Simulation summary

amorphous 1:1:2 indium-gallium-zinc oxide, Zn atom (bonded to 4 O at 1.90 to 2.10 Å), no defects, quench #1 | HSE06 on r2SCAN geometries (remark: such values missed their lab check; a learned potential made the glass) | electric quadrupole interaction constant C_Q(⁶⁷Zn) 22.6 MHz
cubic IrAl (Pm3̄m), unsupported 1.06-nm-thick nanosheet with (110) faces, made, thickness: 5 atomic layers, top-side adsorbate: ordered Cl at 7.9 atoms/nm², temperature: 300 K, transport direction: [11̄0] | r2SCAN (remark: not checked against measurements; the adsorbed atoms are so close that they probably repel and overlap) | ballistic-limit G/W 4.79 G₀/nm | ballistic conductance normalised to cross-sectional area 0.351 ×10¹⁵ S/m² | ballistic conductance per unit area relative to bulk 1.15 | bulk-normalized conductivity (CRTA, same τ as bulk) 0.755 | ballistic conductance normalized to the clean-film value in the same crystallographic direction 0.663
an isolated pair of neutral Li atoms, lowest electronic state found, the interaction energy over the bare nuclei's repulsion | scalar-relativistic r2SCAN (remark: not checked against measurements) | ratio of the interatomic potential to the unscreened nuclear Coulomb repulsion at 2 Å -0.00131 | ratio of the interatomic potential to the unscreened nuclear Coulomb repulsion at 2.2 Å -0.00789
reduced-density amorphous InGaZnO₄ (ρ = 5.53 g cm⁻³), O atom (bonded to 1 In, 1 Ga and 1 Zn at 1.81 to 2.15 Å), no defects, quench #7 | r2SCAN (remark: such values missed their lab check; a learned potential made the glass; the sign means little, as η is near 1) | C_Q (e²qQ/h) of ¹⁷O -4.51 MHz | ηQ 0.91
a-Al₂O₃ with a surface OH coverage of 7.2 per nm², reaction O-H* + MoOCl4 → O-MoOCl3* + HCl at a full inhibitor layer of ethanol (bound by EtOH + OH* → C2H5O* + H2O; 5.4 per nm²), less one molecule per cell,, 1.11 nm² supercell | HSE06-D3(BJ)//r2SCAN+rVV10 (remark: not checked against measurements; from a constrained structure, not a true saddle; one patch of a glass that a learned potential made; the slab has a lower form) | transition-state energy referenced to the reactants at infinite separation 1.16 eV | activation barrier from the adsorbed state 1.95 eV | change in transition-state energy on inhibition, inhibited minus uninhibited, most favourable site on each surface 2.54 eV
stepped H-covered Si(001)-(2×1) with SB steps of the nonrebonded type, reaction Si2H6(g) + H* → Si2H5* + H2(g) (exchange with a surface group; the molecule's Si atom gives one of its own H atoms to the leaving group, and takes the surface's) at a surface Si atom at a step's edge, 4.73 nm² surface cell | transition-state theory on HSE06-D3(BJ)//r2SCAN+rVV10 (remark: not checked against measurements) | log10 of the rate constant in s⁻¹ from the adsorbed state at 800 °C 4.0 | log10 of the rate constant in s⁻¹ from the adsorbed state at 1000 °C 5.5
polar orthorhombic ZrO₂ (space group 29) with cation-site Tm at 18.8% and compensating O vacancies on 4.69% of the O sublattice, no applied stress, one SQS realization with cell contents Zr₂₆Tm₆O₆₁ | r2SCAN+rVV10 (remark: the polar phase is strongly distorted) | crystal volume per cation-sublattice site 34.49 Å3 | average anion off-centring along the polar direction, relative to the fluorite sites 0.169 Å
amorphous 2:3:1 indium-gallium-zinc oxide, O atom (bonded to 1 In, 1 Ga and 1 Zn at 1.87 to 2.08 Å), no defects, quench #2 | r2SCAN (remark: such values missed their lab check; a learned potential made the glass) | C_Q (e²qQ/h) of ¹⁷O 5.15 MHz | ηQ 0.32
amorphous 10:1:1 indium-gallium-zinc oxide, O atom (bonded to 3 In and 1 Zn; 3.28 Å from the defect) at an O vacancy holding one H (charge +1; as H on metal; the missing O was bonded to 3 In; nearest metals In at 2.1 Å, In at 2.3 Å, In at 2.4 Å, In at 2.9 Å and Zn at 3.2 Å) | LAK on r2SCAN geometries (remark: such values missed their lab check; a learned potential made the glass) | C_Q (e²qQ/h) of ¹⁷O 3.08 MHz
tricarbonyl(2,3-dimethylbutadiene)ruthenium adsorbed on bare TiN(100), molecularly adsorbed at 0.86 per nm² | r2SCAN+rVV10 (remark: this method missed its lab check) | Ead (negative values indicate attraction to the surface) -1.79 eV
RhCl(PF₃)₂ adsorbed on the Rh(111) surface precovered with 3.8 × 10^14 NH/cm², surface cell area 1.57 nm² | rev-vdW-DF2 (remark: this method missed its lab check on clean surfaces; it may split as it lands) | adsorption energy, with more negative values meaning stronger binding -3.31 eV | change in E_ads with respect to the pristine surface (positive = less strongly bound) 0.02 eV
cubic gallium monophosphide, Co(Ga) | HSE06 (remark: may be too deep; less sure for a partly filled d or f shell; a charge may not be stable; this method missed its lab check) | trap level Et − Ev (−/2−) 2.22 eV | trap depth Ec − Et (−/2−) 0.04 eV; vs measured: GaP (F-43m): defect level above the valence band 2.02 eV (for Co, double acceptor (2-/-), substitutional on cation site), defect level below the conduction band 0.33 eV (for Co, second acceptor, substitutional)
splitting of adsorbed C2 into 2 adsorbed carbon atoms on the (211) surface of iridium | r2SCAN+rVV10//rev-vdW-DF2 (remark: not checked against measurements) | ΔE_rxn (species adsorbed separately) -0.02 eV
Mo(110) with 8.0 F per nm² on its terrace, etch step *MoOF2 + *F → MoOF3(g) (the Mo is an adatom, and takes F from the terrace), 1.12 nm² cell | r2SCAN+rVV10 (remark: not checked against measurements; a structure isn't fully relaxed) | ΔE‡ relative to the initial state 0.54 eV | activation energy of the reverse reaction, measured from the adsorbed products 0.18 eV
amorphous In-Ga-Zn oxide (In:Ga:Zn = 4:2:3), In atom (neighbours O at 2.07, 2.08, 2.11, 2.12 and 2.25 Å; nearest metal Zn at 3.04 Å), defect-free, quenched sample 4 | r2SCAN ΔSCF (remark: not checked against measurements; a learned potential made the glass) | In 3d binding energy relative to the average for indium in the defect-free film -0.02 eV
β-Si3N4(0001) with 6.0 NH2 and 6.0 NH per nm², band of the C-H stretch of CH3 bonded to N (the higher in wavenumber of 2 such; 2 modes per cell) at the reacting site after the step N-H* + SiMe2(NMe2)2 → N-SiMe2(NMe2)* + HNMe2, 1.5 nm² cell | PBEsol (remark: the product may have lower forms) | mean bond distance of the stretching bonds 1.110 Å